Computed values

r2SCAN+rVV10 predicts that CsCrTe2 (space group No. 166) (remark: doubtful: it includes the strain energy of another functional's geometry) has a formation energy from the elements of -0.80 eV/atom. PET-OMat-S (machine-learned potential) predicts that HfRuNiZn (space group No. 47) has an isotropic shear modulus μ (Hill approximation) of 72.05 GPa, a Hill-averaged Young's modulus of 189.2 GPa and a Poisson's ratio (Hill) of 0.313. PBEsol predicts that Li2IrBr6 (space group No. 162) (remark: doubtful: it includes the strain energy of another functional's geometry) has a formation energy from the elements of -0.97 eV/atom. PBEsol+SOC predicts that Te substituting for Se in CeSeH (space group P63/mmc) (1 in 8) has a total spin magnetic moment of the cell of 7.45 μB, a maximum site-projected spin moment of 0.846 μB and a magnitude of the largest atomic orbital magnetic moment of 0.812 μB.